Calculated properties

Crystal; Space group; Theory; B0 [GPa]
SnY4La4Ge3O2; Amm2; SevenNet-0 (machine-learned potential); 69
AgNi2Pd3V6; C2/m; DFT (r2SCAN); 206
SnGe3Se4S4; P1; SevenNet-l3i5+D3(BJ) (machine-learned potential); 18
Ba4Co3NiGa8; Cm; PET-OMat-S (machine-learned potential); 51
Cu2C3S3; P-1; DFT (PBEsol); 60
Ni2Sr3BaH8; Amm2; PET-OMat-S (machine-learned potential); 33
Cu3Pt3Ag2; R-3m; PET-OMat-S (machine-learned potential); 159
ScHfCu; P4/nmm; PET-MAD-S 1.6 (machine-learned potential); 82
NbTa11; Cmmm; SevenNet-l3i5 (machine-learned potential); 195
Al2AgNaSe4; I-4; DFT (r2SCAN); 46
Ta4La2SiGe3C2; I4mm; PET-MAD-S 1.6 (machine-learned potential); 137
Ni3Co2Rh2Ir; Fmmm; MACE-MPA-0 (machine-learned potential); 237
BiInMnZr6; P-6; PET-OMat-S (machine-learned potential); 92
Ga2Y; P6/mmm; DFT (PBEsol); 82
CaSr3S4; Cmmm; DFT (r2SCAN); 54
BaSeS; Cc; DFT (PBEsol); 38